DFT results

## (110)-oriented BiAu3Mg2 surface [P4/mmm, No. 123], 4.7 Å film
r2SCAN+SOC results
remark: doubtful: it includes the strain energy of another functional's geometry
surface energy: 0.7 J/m²

## (100)-oriented In2Pd3Sb surface [Cmcm, No. 63], 12.2 Å film
HSE results
calculated band gap: 0.0 eV